DFT results

Crystal  Case  Method  Remark  Oxygen-17 quadrupolar coupling C_Q [MHz]
amorphous InGaZnO4 generated with a cooling rate of 3 K/ps  O atom (bonded to 1 Ga and 3 Zn at 1.83 to 2.30 Å), non-defective cell, melt-quench realization 8  HSE06 on r2SCAN geometries  such values missed their lab check; a learned potential made the glass  3.16
amorphous In-Ga oxide (In:Ga = 1:1)  O atom (bonded to 1 In and 2 Ga; to 2 In and 2 Ga without the defect; 3.99 Å from the defect) at interstitial H (charge +1; as a hydroxyl; nearest metals Ga at 2.5 Å, Ga at 2.7 Å, In at 2.7 Å, In at 2.7 Å and Ga at 2.8 Å)  HSE06 on r2SCAN geometries  such values missed their lab check; a learned potential made the glass  5.40